Computed values

With r2SCAN+D3(BJ)-ATM, we obtain for the neutral V_Au defect in AuPt (No. 129) (36-site supercell) an electronic DOS in a window of about ±0.4 eV centered on the Fermi energy of 0.838 states/eV per atom. With PBEsol, we obtain for a neutral C interstitial in CuMn2Ge2 (Pmma) (30-atom cell) an electronic DOS in a window of about ±0.4 eV centered on the Fermi energy of 0.593 states/eV per atom, a spin polarization P close to the Fermi level of -13.76 %, a net μ_spin per cell of 17.8 Bohr magnetons and a largest on-site spin moment of 2.015 Bohr magnetons. With HSE06, we obtain for Au substituting for Rh in ZrRhP (Pnma) (1 in 8) an electronic DOS in a window of about ±0.4 eV centered on the Fermi energy of 0.305 states/eV per atom. With LDA, we obtain for Ga substituting for Pt (next to 8 Al, 1 Cu, 4 Ni and 1 Pt) in Pt2Ni3CuAl6 (Cm) (1 in 6) an electronic DOS in a window of about ±0.4 eV centered on the Fermi energy of 0.281 states/eV per atom. With HSE06, we obtain for the K_Ba defect in Ba₂MgSi₄Zn₃ (No. 115) (1 out of 8) (remark: doubtful) an electronic DOS in a window of about ±0.4 eV centered on the Fermi energy of 0.205 states/eV per atom. Calculations on the Lu_Sc defect (next to 5 As and 1 Te) in As₃Sc₄Te (No. 65) (1 out of 16) with SCAN+rVV10 yield an electronic DOS in a window of about ±0.4 eV centered on the Fermi energy of 0.285 states/eV per atom. With SG4, we obtain for the Bi_Ge defect in Cu₂GePd₆ (No. 12) (1 out of 4) an electronic DOS in a window of about ±0.4 eV centered on the Fermi energy of 0.615 states/eV per atom. Calculations on the Fe_Ir defect in IrMgNiSc (No. 216) (1 out of 8) with HSE06 yield an electronic DOS in a window of about ±0.4 eV centered on the Fermi energy of 0.303 states/eV per atom.